Na₂CaHfTe₄ (P2/m), pressurized to 2 GPa by PET-MAD-S 1.6 (machine-learned potential) => lowest Γ-point phonon frequency excluding acoustic modes (imaginary reported as negative) 43.93 cm-1
Cu₂CaGeS₂Te₂ (Fmm2) by PBEsol => lowest Γ-point phonon frequency excluding acoustic modes (imaginary reported as negative) 57.68 cm-1
cubic GeTe by r²SCAN+rVV10 => total energy with respect to the R3m structure 25.08 meV per atom
Ca3SbIBr2 (P4/mmm) by B1WC => theoretical energy band gap 2.20 eV
Rb₄Pt₂S₂TeSe (Cm) by HSE06 (remark: doubtful) => CBM effective mass 0.58 mₑ
MgGeO₃ ilmenite, +1% [0001] uniaxial strain by r²SCAN => mean lateral strain ε_lat -0.164 %
Ba₂CaH₆ (Fm3̄m) by vdW-DF3-opt2 => lowest Γ-point phonon frequency excluding acoustic modes (imaginary reported as negative) -252.8 cm-1
Ta₂TiAlN₂ (P4/nmm) by HSE03 => mean atomic volume 12.4 Å3/atom